Relaxed structures from a DFT study of an O vacancy near the interface of orthorhombic HfO2(100) on amorphous SiO2

They can include metastable forms and reference structures, such as a clean host or a free molecule. Learned potentials proposed many of the starting structures, and made any amorphous part.

A periodic cell (Hf100O347Si74), relaxed in HSE06:
521
Lattice="11.312 11.2991 0 -11.2096 11.2991 0 0 0 25.829" pbc="T T T"
O -1.619 7.978 0.012
O -0.098 10.225 0.039
O -1.561 19.278 0.011
O -0.041 21.526 0.038
O -4.479 12.355 0.145
O 2.865 6.012 0.203
O -6.326 7.64 0.218
O 4.94 7.659 0.228
O 6.765 12.379 0.152
O 2.922 17.312 0.162
O 0.325 6.76 0.334
O -4.025 8.838 0.263
O 7.242 8.854 0.26
O -1.938 13.221 0.301
O 9.323 13.21 0.291
O 0.389 18.066 0.326
O -8.812 10.925 0.389
O 2.443 10.921 0.386
O 4.919 15.45 0.425
O -6.381 15.427 0.516
Hf -2.195 4.118 0.95
Hf 1.068 4.944 0.932
Hf -8.807 13.145 0.938
Hf 2.447 13.137 0.946
Hf -2.141 15.424 0.95
Hf 1.137 16.26 0.959
Hf -7.71 9.304 1.095
Hf 3.545 9.297 1.091
Hf -0.007 8.576 1.191
Hf 0.048 19.877 1.189
Hf 4.632 5.893 1.319
Hf -4.446 10.674 1.258
Hf 6.808 10.688 1.262
Hf 4.668 17.177 1.29
Hf -3.065 7.382 1.406
Hf -0.791 11.913 1.433
Hf 10.477 11.914 1.431
Hf -5.341 14.072 1.374
Hf 5.927 14.094 1.355
Hf -3.007 18.69 1.401
O -0.405 3.7 1.842
O -2.495 10.7 1.751
O 8.76 10.714 1.752
O -6.989 12.879 1.776
O 4.27 12.907 1.787
O -0.348 15.005 1.847
O -4.707 6.191 1.881
O 1.851 8.43 1.904
O -4.642 17.489 1.885
O 1.907 19.731 1.899
O 0.948 1.101 2.445
O 2.012 3.41 2.414
O -5.946 10.056 2.401
O 5.314 10.057 2.401
O 0.988 12.394 2.449
O 7.719 14.624 2.418
O -3.574 14.651 2.432
O 2.061 14.694 2.433
O -2.404 5.593 2.574
O -7.107 7.878 2.644
O -1.367 7.902 2.556
O 4.149 7.883 2.642
O -2.343 16.897 2.569
O -1.318 19.212 2.554
O 3.296 5.553 2.728
O -0.265 10.193 2.673
O -4.73 12.3 2.714
O 6.512 12.317 2.722
O 3.262 16.867 2.659
O -0.21 21.497 2.669
O 0.745 6.107 2.947
O 0.774 17.422 2.945
O -3.78 8.647 2.983
O 7.482 8.649 2.981
O -8.237 10.681 3.026
O 3.017 10.686 3.018
O 5.344 15.3 3.032
O -1.491 1.626 3.109
O -1.454 12.934 3.105
Hf 0.264 2.84 3.603
Hf -4.229 5.099 3.641
Hf 2.419 7.291 3.618
Hf -6.604 11.827 3.596
Hf 4.643 11.812 3.598
Hf 0.308 14.14 3.606
Hf -4.166 16.401 3.633
Hf 2.468 18.597 3.61
Hf -2.02 9.661 3.709
Hf 9.245 9.665 3.707
Hf 3.42 4.037 4.024
Hf -0.985 6.275 4.01
Hf -5.629 8.563 3.959
Hf 5.637 8.558 3.959
Hf -9.992 10.838 3.973
Hf 1.261 10.835 3.975
Hf -3.3 13.115 4.018
Hf 7.972 13.109 4.014
Hf 3.471 15.357 4.011
Hf -0.94 17.582 4.014
O -0.953 4.223 4.517
O -5.452 6.505 4.481
O 5.808 6.502 4.474
O 1.258 8.749 4.506
O -3.184 11.063 4.53
O 8.072 11.061 4.526
O -7.748 13.245 4.461
O 3.539 13.266 4.461
O -0.905 15.526 4.52
O 1.302 20.052 4.501
O 0.51 1.288 5.013
O -1.726 8.075 5.044
O -6.213 10.322 5.014
O 5.048 10.319 5.013
O 0.561 12.584 5.013
O 7.327 14.858 5.049
O -1.676 19.379 5.044
O 2.732 5.806 5.133
O -3.938 14.864 5.051
O 2.794 17.104 5.111
O 1.677 3.534 5.21
O -2.819 5.807 5.196
O -7.331 8.053 5.239
O 3.932 8.051 5.238
O -0.582 10.338 5.246
O 1.723 14.836 5.21
O -2.763 17.11 5.206
O -0.535 21.64 5.245
O -5.052 12.594 5.301
O 6.21 12.596 5.305
O 0.171 6.511 5.722
O -4.334 8.796 5.674
O 6.925 8.795 5.675
O -8.815 11.04 5.722
O 2.459 11.049 5.711
O -6.536 15.548 5.681
O 4.708 15.551 5.716
O 0.229 17.815 5.722
O -2.083 13.326 5.751
O 9.178 13.324 5.751
Hf -2.192 4.072 6.278
Hf 4.555 6.323 6.257
Hf 0.074 8.597 6.253
Hf -4.435 10.85 6.263
Hf 6.825 10.853 6.264
Hf -8.92 13.084 6.267
Hf 2.345 13.093 6.261
Hf -2.139 15.374 6.279
Hf 4.606 17.622 6.263
Hf 0.126 19.9 6.252
Hf -3.175 7.398 6.579
Hf -7.625 9.64 6.6
Hf 3.636 9.64 6.6
Hf -0.891 11.929 6.596
Hf 10.369 11.928 6.596
Hf -5.37 14.167 6.649
Hf 5.884 14.168 6.65
Hf 1.409 16.413 6.647
Hf -3.124 18.699 6.582
Hf 1.358 5.113 6.651
O -4.862 6.208 7.105
O 1.913 8.523 7.128
O -4.811 17.505 7.103
O 1.964 19.821 7.129
O -0.366 3.958 7.161
O -2.622 10.79 7.162
O 8.638 10.79 7.162
O -7.098 13.042 7.175
O 4.162 13.038 7.18
O -0.313 15.262 7.163
O 0.822 1.134 7.58
O -1.399 7.931 7.626
O -5.868 10.205 7.634
O 5.392 10.205 7.634
O 0.878 12.434 7.576
O -1.347 19.23 7.626
O 3.151 5.635 7.681
O -3.6 14.727 7.701
O 7.658 14.728 7.7
O 3.195 16.941 7.677
O -2.515 5.666 7.813
O -6.998 7.945 7.837
O 4.263 7.944 7.834
O -0.265 10.174 7.797
O -2.465 16.965 7.817
O -0.214 21.473 7.797
O 1.981 3.376 7.908
O -4.712 12.456 7.939
O 6.548 12.455 7.944
O 2.034 14.677 7.909
O 0.769 6.24 8.336
O -3.76 8.53 8.321
O 7.501 8.53 8.322
O 0.819 17.537 8.338
O -1.524 1.74 8.414
O -8.192 10.782 8.36
O 3.069 10.778 8.358
O -1.469 13.038 8.412
O -5.971 15.241 8.402
O 5.29 15.241 8.413
Hf 0.181 2.869 8.923
Hf -4.34 5.196 8.887
Hf 2.5 7.399 8.856
Hf -2.068 9.698 8.856
Hf 9.192 9.699 8.856
Hf -6.487 11.937 8.929
Hf 4.773 11.937 8.931
Hf 0.235 14.169 8.923
Hf -4.288 16.495 8.886
Hf 2.549 18.698 8.858
Hf -10.041 10.779 9.131
Hf 1.22 10.78 9.13
Hf -1.09 6.394 9.164
Hf -1.038 17.693 9.165
Hf 3.414 4.021 9.326
Hf -5.58 8.669 9.272
Hf 5.681 8.67 9.271
Hf -3.308 13.214 9.326
Hf 7.95 13.215 9.327
Hf 3.465 15.319 9.33
O 1.21 8.73 9.642
O 1.26 20.028 9.643
O -5.584 6.575 9.672
O 5.678 6.576 9.67
O -0.985 4.329 9.811
O -0.932 15.627 9.813
O -3.018 11.215 9.94
O 8.242 11.215 9.941
O -7.691 13.249 9.967
O 3.569 13.25 9.969
O 0.631 1.217 10.085
O 0.683 12.516 10.084
O 2.722 5.812 10.234
O -1.698 8.135 10.212
O -6.116 10.433 10.223
O 5.143 10.432 10.225
O 2.773 17.112 10.236
O -1.647 19.435 10.212
O -0.593 10.338 10.331
O -0.543 21.638 10.331
O -2.88 5.95 10.371
O -3.935 14.999 10.383
O 7.325 15 10.384
O -2.829 17.248 10.371
O -7.39 8.167 10.509
O 3.871 8.166 10.505
O 1.6 3.528 10.595
O -5.05 12.75 10.586
O 6.21 12.749 10.59
O 1.65 14.827 10.598
O -4.287 8.919 10.941
O 6.972 8.92 10.941
O 0.003 6.54 10.996
O -6.572 15.59 11.026
O 4.686 15.59 11.032
O 0.053 17.839 10.998
O -2.154 2.2 11.13
O -9.006 10.812 11.095
O 2.257 10.813 11.094
O -2.102 13.497 11.129
Hf 4.445 6.38 11.412
Hf 0.125 8.633 11.413
Hf 4.495 17.68 11.415
Hf 0.174 19.932 11.415
Hf -2.253 4.259 11.469
Hf -9.045 12.847 11.483
Hf 2.215 12.847 11.486
Hf -2.201 15.557 11.469
Hf -4.552 10.925 11.636
Hf 6.708 10.925 11.638
Hf -1.264 11.706 11.65
Hf 9.995 11.707 11.65
Hf 1.232 5.251 11.826
Hf -3.057 7.533 11.817
Hf 1.281 16.55 11.83
Hf -3.007 18.831 11.815
O -4.899 6.338 12.134
Hf -5.318 14.339 12.074
Hf 5.941 14.339 12.079
O -4.848 17.633 12.133
O 1.817 8.209 12.271
Hf -7.924 9.47 12.282
Hf 3.34 9.468 12.277
O 1.866 19.51 12.275
O -0.445 3.977 12.488
O -0.396 15.274 12.494
O 0.283 1.476 12.585
O -2.825 11.044 12.56
O 8.434 11.046 12.561
O 0.334 12.775 12.586
O 3.01 5.785 12.801
O 3.058 17.088 12.804
O -1.392 8.157 12.859
O -0.301 10.285 12.903
O -7.746 12.294 12.926
O 3.515 12.299 12.928
O -1.343 19.456 12.858
O -0.253 21.585 12.903
O -2.5 5.784 12.955
O -6.094 10.353 13.043
O 5.166 10.355 13.043
O -2.45 17.083 12.954
O -6.656 7.715 13.137
O 4.606 7.714 13.132
O -5.13 12.558 13.087
O 6.129 12.559 13.092
O 1.896 3.267 13.23
O 1.944 14.568 13.237
O -3.755 15.087 13.191
O 7.505 15.088 13.192
Si 0.284 2.864 13.387
Si 0.333 14.161 13.393
Si -5.175 7.202 13.546
Si 6.085 7.2 13.544
O -3.986 8.24 13.522
O 7.273 8.238 13.521
O -6.676 14.702 13.55
O 4.585 14.705 13.555
O 0.807 5.828 13.747
Si -6.428 11.807 13.741
Si 4.831 11.809 13.744
O 0.855 17.129 13.751
Si -0.944 9.254 13.991
Si -0.899 20.554 13.991
Si -3.462 5.136 14.113
O 2.725 9.839 14.149
Si -3.411 16.435 14.112
O -8.54 9.841 14.155
Si 2.284 6.101 14.289
Si 2.331 17.404 14.293
Si 3.162 3.492 14.35
Si 3.212 14.795 14.355
O -4.798 5.983 14.588
O -4.747 17.28 14.587
O -0.259 2.678 14.845
O 0.327 8.699 14.802
O -0.212 13.964 14.849
O 0.371 20.003 14.805
O 2.891 4.865 15.144
Si 1.899 8.899 15.147
O -2.068 9.593 15.104
O 9.182 9.591 15.1
O 2.942 16.17 15.147
O 2.555 7.414 15.16
O 2.597 18.717 15.166
Si 1.943 20.203 15.153
O -6.45 11.971 15.368
O 4.808 11.972 15.371
O -8.365 13.629 15.436
O 2.897 13.635 15.443
O -2.527 16.276 15.45
O -2.58 4.975 15.452
O -10.832 11.594 15.958
O 0.434 11.588 15.971
Si -0.235 1.764 16.174
Si -0.189 13.053 16.181
Si -7.122 13.117 16.328
Si 4.14 13.12 16.333
O -1.774 7.343 16.415
O -1.724 18.644 16.416
O -6.191 14.453 16.493
O 5.077 14.451 16.499
Si -2.06 8.932 16.598
O -1.741 12.852 16.58
O 9.525 12.867 16.572
Si -2.021 20.232 16.595
Si -1.879 5.76 16.693
O 1.826 9.503 16.668
Si -1.829 17.061 16.692
O 1.863 20.811 16.673
O -0.485 5.009 17.031
O -0.436 16.306 17.033
Si 0.595 10.441 17.128
Si 0.629 21.752 17.122
O 0.547 2.628 17.293
O 0.589 13.92 17.299
O -3.754 14.381 17.253
O 7.511 14.377 17.269
O -3.481 9.145 17.4
O 7.766 9.139 17.398
O -0.813 9.643 17.371
O -0.78 20.955 17.366
Si -5.208 14.89 17.697
Si 6.056 14.888 17.707
O -7.54 12.682 17.838
O 3.719 12.686 17.842
Si -2.569 13.469 17.816
Si 8.703 13.468 17.819
Si -0.222 3.804 18.095
O -2.663 5.564 18.075
Si -0.179 15.1 18.097
O -5.149 16.461 18.107
O 6.115 16.46 18.113
O -2.615 16.866 18.073
O 0.941 11.249 18.49
O -10.358 11.28 18.478
O -1.576 3.092 18.667
O -3.223 12.269 18.66
O 8.069 12.253 18.655
O -1.537 14.394 18.663
Si -4.199 8.907 18.863
Si 7.052 8.903 18.864
Si -3.955 5.805 18.972
O -5.677 14.064 19
O 5.585 14.061 19.009
Si -3.908 17.103 18.969
O -5.813 9.05 19.15
O 5.439 9.045 19.158
O 0.649 4.313 19.326
O -3.97 7.374 19.265
O 7.281 7.371 19.267
Si -6.972 13.153 19.3
Si 4.287 13.152 19.306
O 0.695 15.602 19.329
O 1.241 6.886 19.674
O 1.306 18.171 19.661
O -3.485 9.938 19.882
O 7.769 9.933 19.881
Si 0.326 10.92 19.946
Si -2.797 11.392 19.941
Si 8.464 11.382 19.949
Si 0.377 22.212 19.94
O 10.04 11.243 20.031
O -1.218 11.269 19.973
O 0.582 20.634 20.045
O 0.508 9.343 20.106
O -6.498 11.855 20.11
O 4.756 11.85 20.111
O -7.935 13.963 20.339
O 3.328 13.961 20.35
O -3.822 5.062 20.392
Si 1.149 5.42 20.354
O -8.194 8.698 20.368
O 3.056 8.711 20.37
O -3.772 16.36 20.388
Si 1.196 16.712 20.353
Si 1.585 19.504 20.539
Si 1.528 8.211 20.561
Si -6.59 8.775 20.569
Si 4.661 8.776 20.578
O 2.628 5.097 20.878
O 2.668 16.386 20.895
O -10.219 11.727 21.116
O 1.016 11.755 21.124
O 8.021 12.192 21.247
O -6.144 15.643 21.186
O 5.114 15.649 21.19
O -6.082 7.433 21.321
O 5.152 7.431 21.337
O -3.211 12.19 21.256
Si 3.552 3.898 21.386
Si 3.602 15.195 21.399
O 0.193 5.493 21.664
O -6.223 9.912 21.666
O 5.032 9.913 21.674
Si -6.526 11.484 21.687
Si 4.723 11.484 21.69
Si -4.644 15.917 21.668
Si 6.614 15.918 21.671
O 0.228 16.802 21.652
O 1.093 7.903 22.093
O 1.116 19.219 22.066
O -3.994 14.564 22.236
O 7.26 14.564 22.241
O -7.947 11.758 22.341
O 3.298 11.754 22.336
Si -3.968 12.971 22.408
Si 7.276 12.97 22.408
Si -9.521 11.955 22.536
Si 1.727 11.967 22.54
O -5.455 12.357 22.521
O 5.787 12.363 22.526
O -4.781 5.771 22.808
Si 0.462 6.595 22.827
O -4.732 17.069 22.806
Si 0.5 17.909 22.81
Si -5.811 7.023 22.866
Si 5.442 7.017 22.878
O 3.342 3.662 22.981
O 3.401 14.96 22.995
O 1.37 2.127 23.129
O 1.422 13.437 23.144
O 4.126 17.996 23.63
O 4.081 6.673 23.662
O -0.903 6.757 23.667
O -5.101 8.22 23.721
O 6.154 8.219 23.725
O -10.011 10.877 23.652
O 1.237 10.884 23.651
O -0.858 18.058 23.664
O -3.119 12.725 23.767
O 8.127 12.709 23.763
O 1.66 17.516 23.845
O 1.611 6.193 23.873
Si 2.494 2.843 24.095
Si 2.549 14.147 24.112
Si 2.868 18.257 24.649
Si 2.819 6.941 24.675
O -7.906 13.044 24.934
O 3.353 13.04 24.944
O 2.644 8.469 25.163
Si -5.399 8.673 25.224
Si 5.866 8.686 25.226
Si -10.109 11.067 25.235
Si 1.143 11.068 25.235
O 2.699 19.779 25.157
Si -1.124 6.434 25.254
Si -3.307 13.225 25.263
Si 7.954 13.222 25.256
Si -1.065 17.732 25.253
O 1.861 3.575 25.454
O -0.639 4.782 25.498
O 1.918 14.874 25.478
O -0.581 16.087 25.511
O -6.066 10.095 25.62
O 5.199 10.109 25.619
O -3.808 14.717 25.629
O 7.462 14.719 25.615
O 0.589 1.233 25.753
O -2.666 5.891 25.805
O 0.632 12.531 25.757
O -2.613 17.194 25.801
